wurtzite-structure Al<sub>0.67</sub>Sc<sub>0.33</sub>N with 2.08% of its cation sites occupied by B, fully relaxed, one Al<sub>31</sub>Sc<sub>16</sub>BN<sub>48</sub> SQS, uniform switching through the layered hexagonal (P6_3/mmc) structure / r²SCAN (remark: not checked against measurements) / switching barrier E<sub>b</sub> 104.5 meV per formula unit / energy of the switched state referenced to the as-built state, dopants staying on the same sites 5.7 meV per formula unit
restructured a-HfO<sub>2</sub> with F after substituting 2 F for each of 3.3 O atoms per nm², A = 1.20 nm² per surface cell / HSE06//r2SCAN+rVV10 (remark: a rebuilt layer, which a real surface needn't reach; one patch of a glass that a learned potential made; the slab may be too thin) / vacuum level shift relative to the unmodified surface, referenced to the electrostatic potential deep in the slab 0.56 eV
cleavage of hydrogen from surface-bound SiHBr<sub>3</sub>, with SiBr<sub>3</sub> and H both staying adsorbed, on tetragonal WSi<sub>2</sub>(112) terminated by silicon / RPBE//rev-vdW-DF2 (remark: not checked against measurements) / surface reaction energy ΔE, each adsorbate in its own cell -1.34 eV
InGaZnO<sub>4</sub> (amorphous, 6.9 surface OH per nm²), N atom (bonded to 2 C and Zr, and to Ga of the surface; N-C 1.47 to 1.48 Å, N-Zr 2.26 Å, N-surface Ga 2.07 Å) of intact adsorbed ZrCp(NMe2)3, surface coverage 0.86 nm⁻² / r2SCAN ΔSCF on r2SCAN+rVV10 geometries (remark: its lab check passed, but had no case like this; one small patch, and a learned potential made the glass; the surface is metastable, as it has a lower form; at best metastable, as a reacted form is lower) / N 1s core-level binding energy (CLBE, from the surface's pre-adsorption vacuum level, aligned to one measured peak) 403.79 eV
a-In–Ga–Zn–O with cation ratio In:Ga:Zn = 4:1:1, O atom (neighbours Ga at 1.83 Å (which has 5 O), Zn at 1.94 Å (5 O), Zn at 2.10 Å (5 O), In at 2.17 Å (6 O)), quenched structure 2, no defects, broadening of 1 eV, energy axis shifted so the ZnO peak matches experiment / r2SCAN with half a core hole (remark: not checked against measurements; a learned potential made the glass) / O K-edge absorption cross section at the 1st of 4 peaks 0.86 Mb / O K-edge XANES peak height (absolute cross section, 2nd of 4 peaks) 0.89 Mb / peak absorption cross section σ<sub>peak</sub> at the oxygen K edge (3rd peak out of 4) 0.73 Mb / oxygen K-edge X-ray absorption cross section at peak 4 of 4 1.09 Mb
gaseous CoCp(NH3), name: ammine(cyclopentadienyl)cobalt / ωB97M-V//ωB97X-D3(BJ) (remark: not checked against measurements; a structure keeps a stray imaginary mode; the ion is at best metastable; a dipole-bound anion wouldn't show in this basis) / adiabatic electron affinity EA_ad (anion fragments into a weakly bound complex) -0.50 eV
the reaction SiCl2I2* → SiCl2I* + I* on Ni-terminated δ-Ni2Si(100) (axes b < a < c) / rev-vdW-DF2 (remark: the barrier may be too low, as DFT didn't follow the whole path) / d(Si–I) at the transition state for the bond being cleaved 2.84 Å / transition-state imaginary-mode wavenumber with immobile slab atoms, sign dropped 40 cm⁻¹ / net Bader charge of the adsorbate at the transition state -0.28 e / ZPE correction to the forward barrier -0.03 eV
the reaction MoCp(CO)2(NO)* → MoCp(CO)(NO)* + CO* on Mo(321) precovered with 1.8 (Cp) per nm², 1.67 nm² cell / rev-vdW-DF2 (remark: this method missed its lab check on clean surfaces' barriers; an adsorbed state may be short-lived) / activation energy from the adsorbed reactant 0.44 eV
(010) surface of NiSi (indexed in Pnma with b as the shortest axis), initially clean, following adsorption of 7.1 chlorine atoms per nm², A = 1.13 nm² per surface cell / r2SCAN+rVV10 (remark: a rebuilt layer, which a real surface needn't reach; the starting surface has a lower form) / φ 5.43 eV / work function change relative to the unmodified surface 0.65 eV
rutile stannic oxide, substitutional Fe on the Sn site / r²SCAN (remark: this charge state isn't settled) / minimum Fe–O interatomic distance in charge state +1 1.89 Å / off-center distance of the Fe dopant, charge state +1 0.00 Å / minimum Fe–O interatomic distance in charge state 0 1.92 Å / off-center distance of the Fe dopant, charge state 0 0.00 Å
antiferrodistortive strontium titanium oxide, substitutional Mg on the Ti site, charge -1, spin 1/2, about C1 symmetry, nucleus: O with 2 Ti at 1.98 to 2.11 Å and 3 Sr at 2.68 to 2.79 Å, 2.38 Å from the atom with the most spin / r2SCAN on HSE06 geometries (remark: this charge is never the stable one; some of the distortion may be the host's own) / ¹⁷O quadrupole coupling constant -6.50 MHz / atomic spin population (Voronoi partitioning) 0.399 electrons
the gas-phase reaction Ge(NMe2)2(OiPr)2 → Ge(NMe2)(OiPr)2 + NMe2 / a collision-limit estimate on ωB97M(2)//PBE0-D3(BJ) (remark: not checked against measurements) / upper-bound log10 k(p→∞) at 200 °C, with k in s⁻¹ -14.8 / upper-bound log10 k(p→∞) at 300 °C, with k in s⁻¹ -8.6 / upper-bound log10 k(p→∞) at 400 °C, with k in s⁻¹ -4.3